First-principles data

Crystal  Symmetry  Functional  Result
BeGeP2  I-42d  AFQMC on cohesion (against r²SCAN+rVV10)  correction by AFQMC to the cohesive energy -0.10 eV per atom
Ni₁₆Cr₆Si₇ G phase  -  r2SCAN  density 7.16 g/cm³; energy above competing phases -31 meV/atom; cohesive energy 4.84 eV/atom; states at Fermi level 0.57 per eV per atom